First-principles data

At the r2SCAN+rVV10 level, IrGd<sub>2</sub>Te in P2<sub>1</sub>/m, #11 shows a formation energy from the elements of -1.2 eV/atom. At the r2SCAN meta-GGA level, AuNiCa<sub>2</sub> in Pmma, #51 shows a net magnetic moment μ of 0.0 μB/atom. At the r2SCAN meta-GGA level, NbWB in Cmcm shows an average volume per atom of 13 A^3/atom. At the r2SCAN meta-GGA level, L12 AgPt<sub>3</sub> in Pm-3m, #221 shows a density of 18.42 g/cm^3, a ΔE vs. competing phases of 44 meV atom⁻¹, a cohesive energy per atom of 4.97 eV/atom and a Fermi-level density of states of 0.81 per eV per atom. According to r2SCAN meta-GGA, Al<sub>7</sub>OsRu<sub>5</sub> in I4mm, #107 has an average volume per atom of 13 A^3/atom. According to r2SCAN meta-GGA, Ga<sub>3</sub>Fe<sub>4</sub>Ag<sub>5</sub>Se<sub>12</sub> in I-4, #82 has a site magnetic moment (max.) of 3.58 μB, a saturation magnetization of 0.00 T, a magnitude of the spin polarization at the Fermi level of 99 % and an energy advantage of parallel spin alignment over the best alternative arrangement of -93 meV per magnetic atom. At the r2SCAN+rVV10 level, MgCaTeSe in R3m, #160 shows a density of 4.35 g/cm^3, a ΔE vs. competing phases of 61 meV atom⁻¹ and a cohesive energy per atom of 3.95 eV/atom. According to r2SCAN+rVV10, ZnAlSbTe in R3m has a shear modulus of 29 GPa and a Young's modulus of 73 GPa. At the r2SCAN meta-GGA level, Zn<sub>3</sub>Ni<sub>8</sub>Si<sub>13</sub> in F-43m, #216 shows a shear modulus of 63 GPa and a Young's modulus of 168 GPa. According to r2SCAN meta-GGA, TbSiSe3 in #148 has a density of 4.98 g/cm^3 and a ΔE vs. competing phases of 22 meV atom⁻¹. At the GGA-PBEsol level, Ga<sub>2</sub>TaLi in P4/mmm, #123 shows a compression modulus of 118 GPa. According to HSE06 hybrid DFT, Sr<sub>3</sub>Ga<sub>3</sub>Ge<sub>2</sub>TaO<sub>14</sub> in P321, #150 has a computed band gap of 5.4 eV.